First-principles data

Within DFT (r2SCAN), Ta₃TiSi₈ [C222] is found to have an average DOS within approximately ±0.4 eV of the Fermi level of 0.285 states/eV per atom, a maximum phonon frequency at Γ (simulation cell) of 419.4 1/cm and an enthalpy of mixing ΔH_mix from the Fddd end members TiSi₂ and TaSi₂ of -7.764 meV per atom.
Within r²SCAN+SOC, Sc₆IrRuPt₄ [C2/m] (remark: doubtful: the cells may differ in a second way, such as a distortion that only some of them made, so their differences needn't come from the stated change) is found to have an average DOS within approximately ±0.4 eV of the Fermi level of 0.532 states/eV per atom.
TaZr₄TiN₆ [P4mm] was studied in DFT (r2SCAN), where its average DOS within approximately ±0.4 eV of the Fermi level equals 0.359 states/eV per atom.
Within hybrid DFT (HSE06), La2YFe3Si6 [C2/m] is found to have an average DOS within approximately ±0.4 eV of the Fermi level of 0.545 states/eV per atom, a maximum phonon frequency at Γ (simulation cell) of 399.8 1/cm and an enthalpy of mixing ΔH_mix from the R3̄m end members LaFeSi₂ and YFeSi₂ of 11.71 meV per atom.
SrPt₄O₈ [R3̄m] (on the lattice of SrNi4O8) was studied in hybrid DFT (HSE06), where its average DOS within approximately ±0.4 eV of the Fermi level equals 0.412 states/eV per atom.
Ti₈Si₅C [I4̄] was studied in optB88-vdW, where its average DOS within approximately ±0.4 eV of the Fermi level equals 0.682 states/eV per atom.
Within MGGAC, L12 Co₃Pt is found to have an average DOS within approximately ±0.4 eV of the Fermi level of 0.792 states/eV per atom, a near-EF spin polarization of -68.93 % and a maximum local spin moment of 2.054 μ_B.
Within r²SCAN+SOC, La₆Zn₄AlIn [I4/mmm] is found to have an average DOS within approximately ±0.4 eV of the Fermi level of 0.883 states/eV per atom.